{"compound": "Li2MgSiS2Se2", "space_group": "C2", "method": "GGA-PBEsol", "remark": "without LO-TO splitting", "top optical phonon [cm⁻¹]": 509}
{"compound": "Ni2Cr", "space_group": "Pnma", "method": "HSE", "calculated band gap [eV]": 0.00}